DFT results

optB88-vdW//r²SCAN+rVV10 gives the reaction Mo(NMe2)3* + H2 → MoH(NMe2)2* + HNMe2 on amorphous Al2O3 (7.2 OH per nm²) with Mo(NMe2)4 chemisorbed at a surface O-H site as O-Mo(NMe2)3* after loss of one dimethylamine molecule (surface cell area 1.11 nm²) (remark: not checked against measurements; one patch of a glass that a learned potential made; the path was followed in a higher electronic state; the precursor's own reaction is doubtful; the slab has a lower form) a desorption energy of the gaseous product of 1.56 eV.
ωB97M-V//r²SCAN+rVV10 predicts that the reaction H* + H* → H2(g) (recombinative desorption; both atoms leave one Ge atom) with both atoms from the first of two neighbouring top atoms that aren't dimerised (GeH-H and GeH-H) on H-covered Si(001)-2×1, with its top three layers of Ge (2.36 nm² supercell) (remark: not checked against measurements; includes a rearrangement after desorption) has a desorption energy of the gaseous product of -0.17 eV.
rev-vdW-DF2//r²SCAN+rVV10 predicts that the etch step (*O)3Si(CH3) + HF(g) + NH3(g) → (*O)2SiF(CH3) + *OH + NH3(g) (HF breaking the Si-O back bond, with NH3 as the proton's relay) on amorphous SiO2 with a surface Si-CH3 density of 4.1 nm⁻² (Si center with bond distances of 1.61, 1.64 and 1.66 Å to O and 1.84 Å to C before reaction, 1.66 Å bond cleaved, 1.45 nm² simulation cell) (remark: not checked against measurements; a better way to the gas may need less; may include the release of crowding strain; one patch of a glass that a learned potential made; one site of one small amorphous model) has a desorption energy of the gaseous product of 0.75 eV.
r²SCAN+rVV10 predicts that the reaction H2(g) + Cl* → H* + HCl(g) (exchange with a surface group; the two bonds swap partners) at a surface Si atom that is rebonded to a step on Cl-covered Si(001)-2×1 with rebonded SB steps (4.73 nm² cell) (remark: not checked against measurements; includes a rearrangement after desorption) has a desorption energy of the gaseous product of -0.07 eV.
ωB97M-V//r²SCAN+rVV10 gives the ligand transfer F* + SiCl2(CH3)2 → Cl* + SiFCl(CH3)2, which hands Cl to a top Hf atom (originally bonded to 5 F and 3 O) on F-covered monoclinic HfO2(-111), 18.3 F atoms/nm² (1.31 nm² supercell) (remark: not checked against measurements; includes a rearrangement after desorption; the ligand ends on another atom; the starting site has a lower form; the surface is metastable, as it has a lower form) a desorption energy of the gaseous product of -0.64 eV.
HSE06-D3(BJ)//r²SCAN+rVV10 gives the reaction N-H* + Ir(acac)3 → N-Ir(acac)2* + Hacac (first ligand exchange) on β-Si3N4(0001) with 6.0 surface NH2 and 6.0 surface NH species per square nanometre (1.50 nm² supercell) (remark: not checked against measurements) a desorption energy of the gaseous product of 0.84 eV.